Simulation summary

With r2SCAN+rVV10 on rescaled r2SCAN geometries, we obtain for F trapped at a vacancy of Zr in ZrN (zirconium(III) nitride) (Fm-3m, no. 225) (remark: not checked against measurements) a common logarithm of the vacancy content per matrix atom that puts half of the F in F–vacancy complexes at 100 °C of -20.7, a common logarithm of the vacancy content per matrix atom that puts half of the F in F–vacancy complexes at 400 °C of -12.0 and a common logarithm of the vacancy content per matrix atom that puts half of the F in F–vacancy complexes at 800 °C of -8.0. With B2GP-PLYP-D3(BJ)//ωB97X-D3(BJ), we obtain for gaseous GaH2I (name: dihydridoiodogallium) (remark: not checked against measurements; probably a little low, as the bonds to iodine come out too short) a vertical electron affinity (VEA) of 0.32 eV and a VDE (anion) of 1.79 eV. With r2SCAN+rVV10//rev-vdW-DF2, we obtain for the reaction Al(N(CH3)2)3* + RuCl4* → Al(N(CH3)2)3Cl* + RuCl3* on Al-terminated RuAl(100) (remark: this method puts whole depositions too far uphill; a bond is so stretched that an adsorbate may be little more than its pieces) a reaction energy with each species adsorbed separately of -0.21 eV. Calculations on interstitial Zr in diamond cubic Si (Fd-3m) (in its lowest form at each charge) with DD-r2SCAN (remark: the spin is unsure) yield a relaxation volume in charge state +1 with the Fermi level at the valence band maximum of 16.3 Å^3, a relaxation volume in charge state +1 with the Fermi level at the conduction band minimum of 13.5 Å^3, a formation energy shift per percent of tensile biaxial (001) strain, q = +1, at E_F = E_V of -127 meV/% and a strain coefficient of the formation energy for uniaxial stress along [110], tension positive, charge state q = +1, E_F = VBM of -59 meV/%. Calculations on the gas-phase dissociative electron attachment e⁻ + Hf(OMe)4(NHMe2) → Hf(OMe)3(NHMe2) + OCH3⁻ with B2GP-PLYP-D3(BJ)//ωB97X-D3(BJ) (remark: not checked against measurements) yield a thermochemical threshold E_th(0 K) of 3.72 eV. With r2SCAN+rVV10, we obtain for polar orthorhombic (Pca21) ZrO2 with Ga on 12.5% of the cation sites and Ta on 12.5% of the cation sites (stress-free, one quasi-random Zr24Ga4Ta4O64 cell, single domain, axis 1 the long one and 3 along the polarization as counted from fluorite) (remark: not checked against measurements; linear only in small strains; functionals disagree widely) a d33 of -7.6 pm/V and a film piezoelectric modulus d33,f under substrate clamping, along c of -12.55 pm/V. With PBEsol ΔSCF on r2SCAN geometries, we obtain for a N interstitial in β-trisilicon tetranitride (P63/m, no. 176) (charge -1, on the N site with 3 Si at 1.73 to 1.74 Å, atom: N with 1 N at 1.54 Å and 3 Si at 1.70 to 2.15 Å, part of the defect) (remark: such values missed their lab check) a N 1s core-level binding energy shift relative to the average over N sites in the perfect crystal of -0.71 eV. Calculations on an In atom (neighbours O at 2.04, 2.05, 2.23, 2.28, 2.40 and 2.48 Å; nearest metal Ga at 3.27 Å; 5.2 Å from the defect) at an O vacancy (charge +1; the missing O was bonded to 1 In and 2 Ga; nearest metals In at 2.0 Å, Ga at 2.0 Å, Ga at 3.1 Å, Ga at 3.1 Å and Ga at 3.5 Å) in amorphous In-Ga oxide (In:Ga = 1:5) with r2SCAN (remark: not checked against measurements; a learned potential made the glass; this method's Ga and In couplings were 30 to 70% too small in two measured radicals; the isotropic part lacks core polarization; this form is never the stable one in HSE06) yield a ¹¹⁵In isotropic hyperfine coupling constant of 78.5 MHz, a smallest-magnitude principal value of the ¹¹⁵In hyperfine tensor of 76.5 MHz, a ¹¹⁵In hyperfine coupling tensor principal component (intermediate in magnitude) of 76.7 MHz and a principal ¹¹⁵In hyperfine coupling constant of greatest magnitude of 82.2 MHz.